Task: estimate the DFT (PBEsol) result for Ni₃Pd₃CoMn (P-4m2, #115).
Answer: unit cell dimension a 3.654 angstrom, c-axis lattice parameter 7.426 angstrom, theoretical density 10.20 g/cm^3, mean nearest-neighbour distance 2.577 angstrom, shortest bond length from Ni to its first coordination sphere 2.571 angstrom and longest Ni bond length in the first coordination shell 2.621 angstrom

Q: What does DFT (PBEsol) give for ZrHf₃O₈ (P4/mmm, #123) (remark: doubtful: it includes the strain energy of another functional's geometry)?
A: The enthalpy of formation is -3.6 eV/atom.

Task: estimate the DFT (PBEsol) result for InSc₂YN₄ (I-4m2, #119) (uniaxial strain ε = -2% along [110]).
Answer: average transverse strain 0.452 %

Task: estimate the HSE06@PBE result for AgSbO2 (P4mm).
Answer: calculated VBM–CBM gap 1.7 eV

Q: What does DFT-LDA give for VInP₂I₂ (P-6m2, #187)?
A: The average DOS within approximately ±0.2 eV of the Fermi level is 0.470 states/eV per atom.

Q: What does DFT (PBEsol) give for SiGe5 (I-4m2)?
A: The unit cell dimension a is 3.996 angstrom, the c-axis lattice parameter is 16.86 angstrom, the theoretical density is 4.825 g/cm^3, the mean nearest-neighbour distance is 2.436 angstrom, the shortest bond length from Ge to its first coordination sphere is 2.419 angstrom and the longest Ge bond length in the first coordination shell is 2.457 angstrom.

Q: What does r²SCAN+D3(BJ) give for AsSbSe₂Te (P2/m, #10) (remark: without LO-TO splitting)?
A: The ω_max(Γ) is 213 1/cm.

Q: What does DFT (PBE) give for MoWGeSi₃ (Amm2, #38) (uniaxial strain ε = +3% along [100]) (remark: doubtful)?
A: The average DOS within approximately ±0.2 eV of the Fermi level is 0.109 states/eV per atom.

Q: What does SevenNet-0 (machine-learned potential) give for PtReSb (F-43m, #216)?
A: The atomic volume is 20 A^3/atom.

Q: What does DFT (PBEsol) give for AlGaNAs (P3m1, #156) (+1.6% biaxial strain parallel to (0001))?
A: The average DOS within approximately ±0.2 eV of the Fermi level is 0.097 states/eV per atom, the energy difference ΔE with respect to the unstrained lattice is 5.100 meV atom⁻¹ and the half-trace of the in-plane stress tensor (compression negative) is 3.138 GPa.

Q: What does DFT (PBEsol) give for a 2D sheet of SnZrS₄ (+1.6% in-plane uniaxial strain perpendicular to the shortest lattice vector)?
A: The calculated lowest direct band-gap energy E_dir is 0.812 eV.

Task: estimate the DFT (r2SCAN) result for AuAg9In2 (Cmmm).
Answer: enthalpy of formation -0.1 eV/atom

Q: What does MACE-MPA-0 (machine-learned potential) give for Ru₂LaNaO₆ (Amm2, #38)?
A: The wavenumber of the lowest-lying optical phonon at the Brillouin zone centre (negative if imaginary) is 90.44 1/cm.

Task: estimate the Stillinger-Weber (force field) result for a 2D sheet of Mo₃S₄Te₂ (uniaxial strain of +1.6% parallel to the shortest primitive vector).
Answer: energy difference ΔE with respect to the unstrained lattice 1.889 meV atom⁻¹ and uniaxial stress (tension positive) 1.213 N/m

Q: What does SevenNet-0 (machine-learned potential) give for Nb₄N (Pm-3m, #221)?
A: The wavenumber of the lowest-lying optical phonon at the Brillouin zone centre (negative if imaginary) is 96.30 1/cm.

Task: estimate the SevenNet-l3i5 (machine-learned potential) result for Hf₂SrPbO₆ (P-6m2, #187).
Answer: enthalpy of formation -2.6 eV/atom